Simulation summary

* alpha-germanium, S substitutional, charge +2, no free-carrier scattering: PBEsol (partly with r2SCAN force constants) + T-matrix and Boltzmann transport (remark: the same calculation in r2SCAN missed its lab check on dopants that give free carriers; from a small supercell, whose images affect the defect strongly; the host's gap nearly or wholly closes in this functional; the force constants are rough; sensitive to a small gap between the defect's levels) defect concentration for a 10% reduction in lattice thermal conductivity at room temperature 3.8e+19 cm⁻³, defect concentration for a 50% reduction in lattice thermal conductivity at room temperature 5.8e+20 cm⁻³
* zinc-blende BP [F-43m], interstitial C, neutral: HSE06 (partly with r2SCAN force constants) + T-matrix and Boltzmann transport (remark: the same calculation in r2SCAN missed its lab check; from a small supercell, whose images affect the defect strongly) defect concentration for a 10% reduction in lattice thermal conductivity at room temperature 8.6e+17 cm⁻³, defect concentration for a 50% reduction in lattice thermal conductivity at room temperature 1.8e+19 cm⁻³
* rutile GeO2 [P42/mnm], vacancy on O's site, neutral, averaged over directions: PBEsol (partly with r2SCAN force constants) + T-matrix and Boltzmann transport (remark: the same calculation in r2SCAN missed its lab check; a lower structure may have been missed; this charge state may not be the stable one) defect concentration for a 10% reduction in lattice thermal conductivity at room temperature 1.7e+19 cm⁻³, defect concentration for a 50% reduction in lattice thermal conductivity at room temperature 2.8e+20 cm⁻³
* periclase (magnesium monoxide), Zn interstitial defect, neutral: HSE06 (partly with r2SCAN force constants) + T-matrix and Boltzmann transport (remark: the same calculation in r2SCAN missed its lab check) defect concentration for a 10% reduction in lattice thermal conductivity at room temperature 9e+18 cm⁻³, defect concentration for a 50% reduction in lattice thermal conductivity at room temperature 1.3e+20 cm⁻³